Tb3CuSnS7 (P63): calculated and measured properties

### Density
| source | value | notes |
|---|---|---|
| experiment | 5.79 g/cm³ | hexagonal, calculated from X-ray cell |
| r2SCAN | 5.7 g/cm³ | calculated |